DFT results

| Crystal | Space group | System | Functional | Remark | Result |
|---|---|---|---|---|---|
| BAs | F-43m | under uniaxial strain perpendicular to (100), in-plane lattice parameters fixed | DFT-r2SCAN | - | volume change (at 36% tensile strain) 36.0 %; volume change (at 39% tensile strain) 39.0 % |
| clean monoclinic ZrO2(-111) surface | - | Si atom (bonded to 2 H and 2 N, and to O of the surface) of intact adsorbed SiH2(NHtBu)2, coverage = 0.75/nm2 | HSE06 ΔSCF on r²SCAN+rVV10 geometries | its lab check passed, but had no case like this | core-level Si 2p3/2 binding energy (from the vacuum level of the adsorbate-free surface, calibrated to one measured line) 106.64 eV |
| clean Mo(110) | - | C atom (bonded to H and 2 C, and to Mo of the surface; C-C 1.43 to 1.47 Å, C-surface Mo 2.49 Å; one of 3 alike) of intact adsorbed SiPh(OMe)3, coverage = 0.65/nm2 | PBEsol ΔSCF on r²SCAN+rVV10 geometries | its lab check passed, but had no case like this | core-level C 1s binding energy (from the Fermi level, calibrated to one measured line) 284.78 eV |
| clean NiAl(110) surface | - | ordered monolayer of the thiol C11H24S (R-SH → RS* + ½ H2, R = undecyl) | r²SCAN+rVV10 on rev-vdW-DF2 geometries | not checked against measurements; a small difference, which magnifies errors | reaction energy per added molecule (on going from 3.46 to 4.33 per nm², negative if favourable) -1.8 eV |
| ZnInGaO4 | R3m | platinum dopant on a gallium site, ordered model, q = -1, Pt relaxed off-site, without phonon–carrier scattering, n_def = 1×10²⁰ cm⁻³, isotropic average | HSE06 (partly with r²SCAN force constants) + T-matrix and Boltzmann transport | the same calculation in r2SCAN missed its lab check on dopants that give free carriers; the defect's scattering is probably a little low; the real, disordered material conducts heat much less well | lattice thermal conductivity at 200 K 27.1 W/(m K); lattice thermal conductivity at 400 K 13.2 W/(m K); lattice thermal conductivity at 600 K 8.91 W/(m K) |
| Ti2AlN | P6_3/mmc | O bound to the Al vacancy, oxygen with 3 Ti in its first coordination shell | DFT-r2SCAN | rough, from a coarse k-mesh | relaxation volume 2.2 Å³ |
| an O vacancy near the interface of GeO2 on Ge(110) | - | 4.4 Å into the amorphous GeO2 from interface 1, at a site bonded to 2 Ge | DFT-r2SCAN | one site in one model; the same calculation in HSE06 missed its lab check | effective correlation energy U (charge +1) -1.18 eV |
| Al(N(CH3)2)3(ads) + ZrCl4(ads) → Al(N(CH3)2)3Cl(ads) + ZrCl3(ads) on Al-terminated D0₂₃-ZrAl3(110) | - | - | RPBE//rev-vdW-DF2 | - | activation barrier from the separately adsorbed reactants 1.40 eV |